cubic cesium silver indium fluoride (Cs$_2$AgInF$_6$) in #225, at the lattice parameters of Cs$_2$NaInF$_6$ by DFT-PBEsol → calculated direct gap E$_g$,dir 1.852 eV
cubic TiSiO$_4$ in #216 by GW (G0W0 from PBE) → calculated direct gap E$_g$,dir 7.151 eV